Computed values

We ran r2SCAN+U on La2MnGaO6 in P21/c and found that its mean phonon frequency (La) is 130 cm-1, its mean phonon frequency (Mn) is 291 cm-1, its mean phonon frequency (Ga) is 234 cm-1 and its mean phonon frequency (O) is 388 cm-1.